DFT results

| crystal | theory | remark | result |
|---|---|---|---|
| Fm-3m RbF(100) on I-42m Cu2CdSnS4(001) | r2SCAN+rVV10 | - | work of separation 0.395 J/m²; shortest distance across 2.17 Å; interface dipole -1.50 eV |
| Pnma PtSi(100) on F-43m ZnS(110) | r2SCAN+rVV10 | this method failed a lab check: work of separation | work of separation 0.922 J/m² |
| Fm-3m NbC (100)/P63/mmc La (0001) stack | r2SCAN+rVV10 | - | work of separation 2.60 J/m²; shortest distance across 2.58 Å; contact potential 0.341 eV |
| I4/m Zr5Te4(110) on Fm-3m SrS(100) | r2SCAN+rVV10 | this method failed a lab check: work of separation | work of separation 0.517 J/m² |
| Fm-3m NaCl(100) on P63/mmc BaAgSb(11-20) | r2SCAN+rVV10 | - | work of separation 0.389 J/m²; shortest distance across 2.84 Å; interface dipole -0.751 eV |
| P42/mnm MgF2 (100)/I4/mmm Ba2ZnN2 (001) stack, coincidence cell 3 | r2SCAN+rVV10 | - | work of separation 0.323 J/m²; shortest distance across 2.92 Å; interface dipole 1.16 eV |
| P21/m MoTe2 (001)/Fm-3m MgS (100) stack | r2SCAN+rVV10 | this method failed a lab check: work of separation | work of separation 0.283 J/m² |
| Fm-3m TiN (100)/F-43m GaSb (110) stack, coincidence cell 2 | r2SCAN+rVV10 | this method failed a lab check: work of separation | work of separation 0.786 J/m² |
| P42/mnm ZnF2(110) on P4/nmm LaOBr(001), fit 2 | r2SCAN+rVV10 | - | work of separation 0.310 J/m²; shortest distance across 2.36 Å; interface dipole 0.349 eV |
| P63/mmc Zr3Al3C5 (0001)/P63mc ZnO (0001)A stack | r2SCAN+rVV10 | this method failed a lab check: work of separation | work of separation 2.81 J/m² |
| I-42d AgAlSe2 (101)/Fm-3m LiI (100) stack | r2SCAN+rVV10 | - | work of separation 0.246 J/m²; shortest distance across 2.73 Å; interface dipole 0.577 eV |
| P63/mmc BN(0001) on R-3m RbNdSe2(0001) | r2SCAN+rVV10 | - | work of separation 0.176 J/m²; shortest distance across 3.39 Å; interface dipole 0.0803 eV |
| polar orthorhombic hafnia-structured ZrO2 (210)/Ir (001) interface | r2SCAN+rVV10 | this method failed a lab check: a work of adhesion's change between two substrates | work of separation 1.81 J/m²; work of adhesion (at most twice the metal's surface energy) 1.81 J/m²; contact angle 119 degrees |
| I4/mmm La2BiO2 (101)/F-43m GaP (110) stack, coincidence cell 2 | r2SCAN+rVV10 | this method failed a lab check: work of separation | work of separation 1.05 J/m² |
| Fm-3m CoSi2 (111)/Pnma Ca2Si (100) stack | r2SCAN+rVV10 | this method failed a lab check: work of separation | work of separation 1.56 J/m² |
| Fd-3m TiW (100) [bcc (100)]/Fm-3m TaN (100) stack | r2SCAN+rVV10 | - | work of separation 5.45 J/m²; shortest distance across 2.08 Å; contact potential 0.898 eV |
| R-3m PtCoO2 (0001)/Pm-3m Ti3InN (111) stack, coincidence cell 4 | r2SCAN+rVV10 | - | work of separation 6.81 J/m²; shortest distance across 2.32 Å; contact potential 0.582 eV |
| Fm-3m Au (110)/I-42d CuGaTe2 (110) stack | r2SCAN+rVV10 | this method failed a lab check: work of separation | work of separation 1.21 J/m² |
| Pbcn Mo2C (101)/P42/nmc ZrO2 (101) stack | r2SCAN+rVV10 | this method failed a lab check: work of separation | work of separation 1.90 J/m² |
| P42/mnm GeO2 (100)/P2/c ScTaO4 (110) stack | r2SCAN+rVV10 | - | work of separation 1.47 J/m²; shortest distance across 1.87 Å; interface dipole 1.98 eV |
| P63/mmc GaSe (0001)/Cm ScAl3N4 (010) [wurtzite (11-20)] stack | r2SCAN+rVV10 | - | work of separation 0.340 J/m²; shortest distance across 2.99 Å; interface dipole 0.0351 eV |
| F-43m AlAs (110)/C2 BaTi2O5 (10-1) stack | r2SCAN+rVV10 | - | work of separation 1.28 J/m²; shortest distance across 1.82 Å; interface dipole 1.06 eV |
| Fm-3m NaF(100) on Fd-3m MgSc2S4(100) | r2SCAN+rVV10 | - | work of separation 0.468 J/m²; shortest distance across 1.94 Å; interface dipole -2.13 eV |
| Fm-3m SrF2 (111)/P4/nmm PrOI (001) stack | r2SCAN+rVV10 | - | work of separation 0.190 J/m²; shortest distance across 3.26 Å; interface dipole 0.125 eV |
| Pnma IrGe(001) on P63mc MgTe(11-20) | r2SCAN+rVV10 | this method failed a lab check: work of separation | work of separation 1.01 J/m² |
| Fm-3m Na2S (111)/F-43m CdTe (111)B stack, coincidence cell 2 | r2SCAN+rVV10 | - | work of separation 0.685 J/m²; shortest distance across 2.64 Å; interface dipole -1.97 eV |
| P63/mmc Ti(0001) on P63mc MgTe(10-10), fit 2 | r2SCAN+rVV10 | this method failed a lab check: work of separation | work of separation 1.75 J/m² |
| Fm-3m Ag (110)/Pm-3m RuAl (110) stack | r2SCAN+rVV10 | - | work of separation 2.73 J/m²; shortest distance across 2.64 Å; contact potential -0.684 eV |
| Fm-3m Cu (111)/Cmcm YGe (010) stack | r2SCAN+rVV10 | - | work of separation 2.62 J/m²; shortest distance across 2.41 Å; contact potential 0.594 eV |
| I4/mcm CoSn2 (101)/P-31m CaSb2O6 (10-12) stack | r2SCAN+rVV10 | this method failed a lab check: work of separation | work of separation 1.11 J/m² |
| P-4m2 AlGaAs2 (112) [zincblende (110)]/Ia-3 Sc2O3 (110) stack | r2SCAN+rVV10 | - | work of separation 0.796 J/m²; shortest distance across 1.75 Å; interface dipole 2.06 eV |
| R32 Ni3Se2 (11-20)/P4/nmm LiOH (001) stack | r2SCAN+rVV10 | this method failed a lab check: work of separation | work of separation 0.592 J/m² |